First-principles data

thermal ALD of Ir on Ir(111) from Ir(acac)(CO)2, then NH3, then H2, doses: 10 Pa for 2 s then 100 Pa for 10 s then 100 Pa for 10 s, with 5 s purges, acac: acetylacetonate
functional: a mean-field microkinetic model on r2SCAN+rVV10//rev-vdW-DF2 (worse than guessing on published processes)
remark: this model missed its lab check; the model has no sink for the precursor's carbon, so any that stays limits growth; no sign that the precursor is stable
highest temperature of the ALD window, scanned from 50 to 400 °C: 350 °C

thermal ALD of Ru on Ru(101̄5) from alternating pulses of (η5-C5H5)Ru(CO)2(C2H5) and H₂O, doses: 10 Pa for 2 s then 100 Pa for 10 s, with 5 s purges
functional: a mean-field microkinetic model on rev-vdW-DF2 (worse than guessing on published processes)
remark: this model missed its lab check; every site acts as a step edge in the model; the precursor already loosens a ligand as it lands; the model has no sink for the precursor's carbon, so any that stays limits growth; no sign that the precursor is stable; the precursor may go on decomposing, so the real window may end far lower; the film may be impure
highest temperature of the ALD window, scanned from 50 to 400 °C: 400 °C

AB-type thermal ALD of Rh on Rh(211) (A = [RhCl(CO)₂]2, B = N₂H₄), doses: 10 Pa for 2 s then 100 Pa for 10 s, with 5 s purges
functional: a mean-field microkinetic model on optB88-vdW//rev-vdW-DF2 (worse than guessing on published processes)
remark: this model missed its lab check; every site acts as a step edge in the model; the model has no sink for the precursor's carbon, so any that stays limits growth; no sign that the precursor is stable
highest temperature of the ALD window, scanned from 50 to 400 °C: 200 °C

thermal Mo ALD (Mo(N(CH₃)₂)4 + HCOOH) on Mo(321), doses: 10 Pa for 2 s then 100 Pa for 10 s, with 5 s purges
functional: a mean-field microkinetic model on optB88-vdW//rev-vdW-DF2 (worse than guessing on published processes)
remark: this model missed its lab check; every site acts as a step edge in the model; the model has no sink for the precursor's carbon, so any that stays limits growth; no sign that the precursor is stable; saturation is unsure, as dense layers rebuild the surface
highest temperature of the ALD window, scanned from 50 to 400 °C: 400 °C

NiSi₂ growth on the Si-terminated (111) surface of NiSi₂ by thermal ALD (Ni(C5H5)2 first, Si₃H₈ second), doses: 10 Pa for 2 s then 100 Pa for 10 s, with 5 s purges
functional: a mean-field microkinetic model on r2SCAN+rVV10//rev-vdW-DF2 (worse than guessing on published processes)
remark: this model missed its lab check; growth from the precursor alone may be false; the model has no sink for the precursor's carbon, so any that stays limits growth; no sign that the precursor is stable; a dose's limit may be the assumed depth at some temperatures
highest temperature of the ALD window, scanned from 50 to 400 °C: 400 °C

thermal ALD of CoSi2 on Si-terminated CoSi2(111) from Co(Me-amd)2, then SiH3Cl, doses: 10 Pa for 2 s then 100 Pa for 10 s, with 5 s purges, Me-amd: N,N'-dimethylacetamidinate
functional: a mean-field microkinetic model on rev-vdW-DF2 (worse than guessing on published processes)
remark: this model missed its lab check; growth from the precursor alone may be false; the precursor already loosens a ligand as it lands; the model has no sink for the precursor's carbon, so any that stays limits growth; no sign that the precursor is stable; some by-products' volatility is assumed; saturation is unsure, as dense layers rebuild the surface; rests on which adsorbates are assumed to crowd each other; the precursor may go on decomposing, so the real window may end far lower; the film may be impure; a dose's limit may be the assumed depth at some temperatures
highest temperature of the ALD window, scanned from 50 to 400 °C: 300 °C